First-principles data

Mg4MnCd3S4Te4 in Cm, +3% [010] uniaxial strain / AM05 / largest local magnetic moment (spin contribution): 4.440 μB
Sn2WMoSe8 in P3m1, +6.75% shear strain between [0001] and [1-100] / rev-vdW-DF2 / D(E) averaged from about 0.4 eV below to about 0.4 eV above EF: 0.291 states/eV per atom / strain-induced change in total energy: 2.504 meV atom⁻¹ / shear stress: 0.444 GPa